Computed values

crystal  system  functional  remark  isotropic HFCC of niobium-93 [MHz]
monoclinic HfO2  F_O-Nb_Hf associate, charge -1, spin 1/2, on the O site with 3 Hf at a mean 2.08 Å, about C1 symmetry, nucleus: Nb with 6 O at 2.10 to 2.28 Å and 1 F at 2.24 Å, part of the defect and with the most spin  DD-PBE0 on HSE06 geometries  transition-metal guests' couplings missed their lab check; this charge is never the stable one; much of the isotropic part may be the PAW potential's error; the PAW potential put a test molecule's isotropic part far off; the orbital term is left out, and may be large  -386